First-principles data

According to DFT-r2SCAN, monoclinic Hf2TiSe4 (C2/m) has a hafnium 5d occupation number per atom of 3.0, a titanium 3d occupation number per atom of 2.9, an occupied Ti 3d band centre relative to E_F of -1.85 eV, a selenium 4p occupation number per atom of 4.5 and an occupied Se 4p band centre relative to E_F of -4.42 eV. According to DFT-r2SCAN, tetragonal LaPtAuCd2 (I4mm) has a lanthanum 5d occupation number per atom of 2.2, an occupied La 5d band centre relative to E_F of -2.67 eV, a lanthanum 4f occupation number per atom of 0.2, an occupied La 4f band centre relative to E_F of -2.26 eV, a platinum 5d occupation number per atom of 9.2 and an occupied Pt 5d band centre relative to E_F of -3.11 eV. According to DFT-r2SCAN, orthorhombic UVP (Pnma) has a uranium 6d occupation number per atom of 2.9, a uranium 5f occupation number per atom of 3.1, an occupied U 5f band centre relative to E_F of -1.02 eV, a vanadium 3d occupation number per atom of 3.9, an occupied V 3d band centre relative to E_F of -1.68 eV and a phosphorus 3p occupation number per atom of 3.3. At the DFT-r2SCAN level, rhombohedral Mg3Cu8Sn (R3m) shows a copper 3d occupation number per atom of 9.8, an occupied Cu 3d band centre relative to E_F of -3.10 eV, a tin 5s occupation number per atom of 1.7, an occupied Sn 5s band centre relative to E_F of -7.54 eV, a tin 5p occupation number per atom of 3.6 and an occupied Sn 5p band centre relative to E_F of -3.54 eV. At the DFT-r2SCAN level, hexagonal Zr5ZnBi3 (P63/mcm) shows a bismuth 6p occupation number per atom of 3.5 and an occupied Bi 6p band centre relative to E_F of -3.68 eV. According to DFT-r2SCAN, monoclinic AgPdSe3 (C2/m) has a silver 4d occupation number per atom of 9.8, an occupied Ag 4d band centre relative to E_F of -4.03 eV, a palladium 4d occupation number per atom of 8.9, an occupied Pd 4d band centre relative to E_F of -3.62 eV, a selenium 4p occupation number per atom of 4.3 and an occupied Se 4p band centre relative to E_F of -3.74 eV. According to DFT-r2SCAN, tetragonal Sc3RuAl2 (P4/mmm) has a scandium 3d occupation number per atom of 1.9, an occupied Sc 3d band centre relative to E_F of -1.83 eV, a ruthenium 4d occupation number per atom of 7.4, an occupied Ru 4d band centre relative to E_F of -2.12 eV, an aluminum 3p occupation number per atom of 2.4 and an occupied Al 3p band centre relative to E_F of -2.38 eV. According to DFT-r2SCAN, tetragonal Ti4ZnAl4 (I4/mmm) has a titanium 3d occupation number per atom of 3.0, an occupied Ti 3d band centre relative to E_F of -1.37 eV, a zinc 3d occupation number per atom of 9.9, an occupied Zn 3d band centre relative to E_F of -7.60 eV, an aluminum 3p occupation number per atom of 2.5 and an occupied Al 3p band centre relative to E_F of -3.30 eV. At the r2SCAN+U level, V2OF5 (P1) shows a vanadium 3d occupation number per atom of 2.9, a DOS-weighted average of E − E_VBM over occupied V 3d states of -3.13 eV, an oxygen 2p occupation number per atom of 4.6, a DOS-weighted average of E − E_VBM over occupied O 2p states of -3.79 eV, a fluorine 2p occupation number per atom of 5.6 and a DOS-weighted average of E − E_VBM over occupied F 2p states of -4.98 eV. According to r2SCAN+rVV10, orthorhombic Ba5Ge2Br2 (Cmce) has a barium 5p occupation number per atom of 5.9, a DOS-weighted average of E − E_VBM over occupied Ba 5p states of -14.23 eV, a germanium 4s occupation number per atom of 1.7, a DOS-weighted average of E − E_VBM over occupied Ge 4s states of -7.05 eV, a germanium 4p occupation number per atom of 4.4 and a DOS-weighted average of E − E_VBM over occupied Ge 4p states of -0.88 eV. According to DFT-r2SCAN, cubic Ta6AlSn (Pm-3) has a tantalum 5d occupation number per atom of 4.1, an occupied Ta 5d band centre relative to E_F of -1.93 eV, an aluminum 3p occupation number per atom of 2.4, an occupied Al 3p band centre relative to E_F of -2.74 eV, a tin 5s occupation number per atom of 1.2 and an occupied Sn 5s band centre relative to E_F of -8.75 eV. According to r2SCAN+U, PbFe3(CO3)4 (C2) has a carbon 2p occupation number per atom of 1.4, a DOS-weighted average of E − E_VBM over occupied C 2p states of -7.79 eV, an oxygen 2p occupation number per atom of 4.8 and a DOS-weighted average of E − E_VBM over occupied O 2p states of -4.98 eV.